Calculated properties

InSb3Te6 (space group P21/m) by HSE06 → calculated E_gap 0.5 eV